DFT results

TiRh2Sn (space group I4/mmm) | PET-MAD-S 1.6 (machine-learned potential) | Voigt–Reuss–Hill shear modulus 67.84 GPa | isotropic Young's modulus in the Voigt–Reuss–Hill (VRH) scheme 180.1 GPa | C11 233.1 GPa | C12 146.8 GPa | C13 131.8 GPa | C33 281.4 GPa
Cs2PbSn2Te4 (space group C2/m) | SevenNet-l3i5 (machine-learned potential) | Voigt–Reuss–Hill shear modulus 6.51 GPa | isotropic Young's modulus in the Voigt–Reuss–Hill (VRH) scheme 17.20 GPa | Hill-averaged Poisson ratio 0.322 | aggregate compressional wave velocity V_P 2.147 km s⁻¹ | speed of sound (shear waves, polycrystal) 1.101 km s⁻¹ | Debye temperature from elastic constants 105.7 K
Cd6SSe4Te (space group C2) | Stillinger-Weber (force field) | Voigt–Reuss–Hill shear modulus 30.08 GPa | isotropic Young's modulus in the Voigt–Reuss–Hill (VRH) scheme 75.82 GPa | Hill-averaged Poisson ratio 0.260 | aggregate compressional wave velocity V_P 4.052 km s⁻¹ | speed of sound (shear waves, polycrystal) 2.307 km s⁻¹ | Debye temperature from elastic constants 251.0 K
In6AlGa3P4As6 (space group Pm) | MACE-MPA-0 (machine-learned potential) | Voigt–Reuss–Hill shear modulus 25.88 GPa | isotropic Young's modulus in the Voigt–Reuss–Hill (VRH) scheme 67.86 GPa | Γ-point frequency of the computational cell's topmost phonon branch 344.4 1/cm | ΔH_mix relative to In3Ga2P2As3 (R3m) and In3Al2P2As3 (R3m) -1.814 meV per atom | Hill-averaged Poisson ratio 0.311 | theoretical Vickers hardness (H_v, empirical model) 3.907 GPa
Ti5NbCo6 (space group Immm) | MACE-MPA-0 (machine-learned potential) | Voigt–Reuss–Hill shear modulus 49.34 GPa | isotropic Young's modulus in the Voigt–Reuss–Hill (VRH) scheme 134.5 GPa | Hill-averaged Poisson ratio 0.363 | aggregate compressional wave velocity V_P 5.675 km s⁻¹ | speed of sound (shear waves, polycrystal) 2.634 km s⁻¹ | Debye temperature from elastic constants 372.4 K
TaTiRu4Rh2Al4 (space group I4mm) | MACE-MPA-0 (machine-learned potential) | Voigt–Reuss–Hill shear modulus 106.8 GPa | isotropic Young's modulus in the Voigt–Reuss–Hill (VRH) scheme 274.4 GPa | Γ-point frequency of the computational cell's topmost phonon branch 346.9 1/cm | ΔH_mix relative to TiRu2RhAl2 (P4mm) and TaRu2RhAl2 (P4mm) -9.057 meV per atom | Hill-averaged Poisson ratio 0.285 | aggregate compressional wave velocity V_P 6.203 km s⁻¹
YMn4Si2 (space group Cmmm) | SevenNet-l3i5 (machine-learned potential) | Voigt–Reuss–Hill shear modulus 44.68 GPa | isotropic Young's modulus in the Voigt–Reuss–Hill (VRH) scheme 119.8 GPa | Hill-averaged Poisson ratio 0.340 | aggregate compressional wave velocity V_P 5.440 km s⁻¹ | speed of sound (shear waves, polycrystal) 2.677 km s⁻¹ | Debye temperature from elastic constants 372.3 K
CuNiAl4Ru4 (space group P4/m) | PET-OMat-S (machine-learned potential) | Voigt–Reuss–Hill shear modulus 89.90 GPa | isotropic Young's modulus in the Voigt–Reuss–Hill (VRH) scheme 232.0 GPa | C11 292.6 GPa | C12 114.6 GPa | C13 148.2 GPa | C33 253.4 GPa
Y2FeRu3As2P2 (space group C2) | MACE-MPA-0 (machine-learned potential) | Voigt–Reuss–Hill shear modulus 59.80 GPa | isotropic Young's modulus in the Voigt–Reuss–Hill (VRH) scheme 156.4 GPa | Γ-point frequency of the computational cell's topmost phonon branch 374.8 1/cm | ΔH_mix relative to YRu2AsP (I4mm) and YFe2AsP (I4mm) 8.160 meV per atom | Hill-averaged Poisson ratio 0.307 | aggregate compressional wave velocity V_P 5.310 km s⁻¹
Hg3ZnS4 (space group Cm) | MACE-MPA-0 (machine-learned potential) | Voigt–Reuss–Hill shear modulus 17.59 GPa | isotropic Young's modulus in the Voigt–Reuss–Hill (VRH) scheme 47.39 GPa | Hill-averaged Poisson ratio 0.347 | aggregate compressional wave velocity V_P 3.386 km s⁻¹ | speed of sound (shear waves, polycrystal) 1.638 km s⁻¹ | Debye temperature from elastic constants 187.0 K
AgGaTe2 (space group I-42d) | MACE-MPA-0 (machine-learned potential) | Voigt–Reuss–Hill shear modulus 14.39 GPa | isotropic Young's modulus in the Voigt–Reuss–Hill (VRH) scheme 38.22 GPa | C11 48.81 GPa | C12 30.89 GPa | C13 31.65 GPa | C33 47.09 GPa
CaPdZnGa (space group R3m) | SevenNet-0 (machine-learned potential) | Voigt–Reuss–Hill shear modulus 17.37 GPa | isotropic Young's modulus in the Voigt–Reuss–Hill (VRH) scheme 47.31 GPa | C11 115.4 GPa | C12 77.75 GPa | C13 33.30 GPa | C33 56.16 GPa
BaSrCa2Sb2O (space group Imm2) | MACE-MPA-0 (machine-learned potential) | Voigt–Reuss–Hill shear modulus 22.68 GPa | isotropic Young's modulus in the Voigt–Reuss–Hill (VRH) scheme 56.57 GPa | Γ-point frequency of the computational cell's topmost phonon branch 279.0 1/cm | ΔH_mix relative to BaSr3Sb2O (I4mm) and BaCa3Sb2O (I4mm) 30.97 meV per atom | Hill-averaged Poisson ratio 0.247 | aggregate compressional wave velocity V_P 3.888 km s⁻¹
SnGe4Se4Te (space group R3m) | DFT-PBEsol | Voigt–Reuss–Hill shear modulus 29.63 GPa | isotropic Young's modulus in the Voigt–Reuss–Hill (VRH) scheme 73.39 GPa | C11 106.5 GPa | C12 23.26 GPa | C13 30.12 GPa
Hf2MnIn (space group P4/mmm) | PET-OMat-S (machine-learned potential) | Voigt–Reuss–Hill shear modulus 38.89 GPa | isotropic Young's modulus in the Voigt–Reuss–Hill (VRH) scheme 104.3 GPa | C11 215.4 GPa | C12 51.99 GPa | C13 94.64 GPa | C33 110.5 GPa
MoFe4 (space group I4/m) | EAM (force field) | Voigt–Reuss–Hill shear modulus 83.23 GPa | isotropic Young's modulus in the Voigt–Reuss–Hill (VRH) scheme 217.0 GPa | C11 290.0 GPa | C12 108.9 GPa | C13 150.3 GPa | C33 259.9 GPa